Crystal	System	Method	Remark	Harmonic wavenumber of the band's lowest mode [cm-1]	Harmonic wavenumber of the band's highest mode [cm-1]
OH-terminated α-cristobalite SiO₂(101) with 4.9 single Si-OH groups per nm²	band of the umbrella of CH3 bonded to N (6 modes per cell) at the reacting site after the step Ge-O-H* + Hf(NMe2)4 → Ge-O-Hf(NMe2)3* + HNMe2 (earlier: GeCl4 binds at O-H and loses Cl as HCl, then H2O replaces the grafted group's Cl with OH, releasing HCl (three times)), 1.6 nm² cell	r2SCAN+rVV10	such values missed their lab check in r2SCAN+rVV10; the product may have lower forms	1420	1460